Q: What does DFT-HSE06 give for K_Ge in triclinic Ge₄Se₃S in P1̄, triclinic (ordered alloy, host site 2i (neighbors: 1 × S, 2 × Se, ⟨d⟩ = 2.53 Å))?
A: The distance from the K atom to its nearest neighbour, S (charge -1) is 3.08 Å and the displacement of the K atom from the lattice site (charge -1) is 0.53 Å.